Computed values

According to DFT (LDA), ZrW2MoSe3S5 (Pm, No. 6) (remark: doubtful: it includes the strain energy of another functional's geometry) has a formation energy from the elements of -0.94 eV atom⁻¹.

According to HSE12, a (100)-oriented surface of CdZn4SSe4 (I-4m2, No. 119) (8.0-Å-thick slab) has an IP of 6.42 eV.

According to WC, Y3ZnGa3Ge2 (yttrium zinc gallium germanide) (P-62m, No. 189) has a mean density of states in a window of roughly ±0.2 eV centred on E_F of 0.357 states/eV per atom.

At the SevenNet-l3i5 (machine-learned potential) level, a (110)-oriented surface of L21 ZrCo2Al (8.5-Å-thick slab) shows a specific surface energy of 1.71 J/m2.

According to DFT-r2SCAN, Ba substituting for Ca in CaTiNbIr2 (I-4m2) (1 in 5) has a substitution energy E_sub of 1.03 eV.

According to optPBE-vdW, RbCdSbBr3Cl3 (P1) (remark: doubtful: it relaxed to a cell whose proportions differ from the given one's by over 8%) has a volume per atom of 34.2 Å^3/atom.

According to MACE-MPA-0 (machine-learned potential), the Pd-Ag-Ga compound Pd4Ag3Ga (I4/mmm, No. 139) has a c44 of 63.33 GPa, a VRH Poisson's ratio of 0.361, a longitudinal sound velocity v_l (polycrystalline) of 4.027 km s⁻¹, a polycrystalline transverse sound velocity of 1.879 km s⁻¹ and a Debye temperature Θ_D from the average sound velocity of 248.9 K.

According to TM, the Sc-Pd-Pt-Sn compound Sc3PdPt2Sn3 (P-62m, No. 189) (remark: doubtful: it includes the strain energy of another functional's geometry) has a formation energy from the elements of -1.00 eV atom⁻¹.

According to PBEsol+D3, Sr substituting for K in RbK2I3 (Immm) (1 in 10) has a calculated widest DOS gap near the Fermi level E_F of 3.730 eV and a calculated HOMO-LUMO energy gap ΔE_HL of 0.000 eV.

According to DFT-r2SCAN, neutral Kr in an interstitial position in SrRuIrO6 (strontium ruthenium iridium oxide) (P312, No. 149) (supercell of 27 atoms) (remark: doubtful) has a largest displacement of a host atom of 0.524 Å.

According to DFT-r2SCAN, Fe2Nb2O7 (iron niobium oxide) (C2/m, No. 12) has a maximum atom-resolved spin moment of 3.560 μB.

At the DFT-PBEsol level, the (110) surface of CaAgGa4 (C2/m) (5.1 Å film) shows a work function φ of 3.69 eV.

According to DFT-HSE06, a neutral Rh-on-Si antisite in YRh2NiSi2 (yttrium rhodium nickel silicide) (Imma, No. 74) (supercell size: 36 atoms, reference: pure elements) (remark: doubtful: it includes the strain energy of another functional's geometry) has a ΔE_f of 1.83 eV.

At the r2SCAN+rVV10 level, a Ni atom occupying a Pt lattice site (site 1 of 3) in Sr2Pt4Ga3As (strontium platinum gallium arsenide) (C222, No. 21) (1 of 12 replaced) (remark: doubtful: the cells may differ in a second way, such as a distortion that only some of them made, so their differences needn't come from the stated change) shows a mean density of states in a window of roughly ±0.4 eV centred on E_F of 0.407 states/eV per atom.

According to DFT-HSE06, a Cd atom occupying an Al lattice site in Co2AlSi2 (cobalt aluminum silicide) (P-3m1, No. 164) (1 of 9 replaced) has a substitution energy E_sub of 2.87 eV.

According to optPBE-vdW, a (100)-oriented surface of Pd-Ag-Zn compound Pd8AgZn2 (C2/m, No. 12) (13.1-Å-thick slab) has a work function φ of 4.92 eV.

At the DFT-PBEsol level, a (001)-oriented surface of barium chromate (BaCrO4) (Cmcm, No. 63) (4.0-Å-thick slab) shows an IP of 6.69 eV.

According to DFT-PBEsol, ZrCo4P2 (zirconium cobalt phosphide) (P42/mnm, No. 136) has a polycrystalline transverse sound velocity of 3.811 km s⁻¹ and a Debye temperature Θ_D from the average sound velocity of 559.7 K.

According to DFT-PBEsol, a (100)-oriented surface of Hf-Zn compound HfZn8 (I4/mmm, No. 139) (8.3-Å-thick slab) has a mean density of states in a window of roughly ±0.2 eV centred on E_F of 0.386 states/eV per atom.

At the r2SCAN+SOC level, a Te atom occupying a Se lattice site (2-fold site) in a sheet of WSnS2Se2 (25% Te-doped) shows a mean density of states in a window of roughly ±0.4 eV centred on E_F of 0.380 states/eV per atom.

At the DFT-HSE06 level, CuAl2AsSe2 (I-4m2, No. 119) shows a calculated direct gap E_g,dir of 1.849 eV.

According to DFT-r2SCAN, Mo substituting for Sc in Sc4C3 (I-43d) (1 in 16) has a lattice parameter a of 7.176 Å, an avg. dopant–NN distance (3 neighbors) of 2.115 Å and a ΔV_atom/V_atom of -1.783 %.

At the r2SCAN+rVV10 level, ZrNiIr (Imma) (remark: doubtful: it includes the strain energy of another functional's geometry) shows a formation energy from the elements of -0.68 eV atom⁻¹.

At the MEAM (force field) level, the Co-Pd compound Co5Pd (P-3m1, No. 164) shows a c44 of 88.19 GPa, a VRH Poisson's ratio of 0.315, a longitudinal sound velocity v_l (polycrystalline) of 5.970 km s⁻¹, a polycrystalline transverse sound velocity of 3.102 km s⁻¹ and a Debye temperature Θ_D from the average sound velocity of 453.9 K.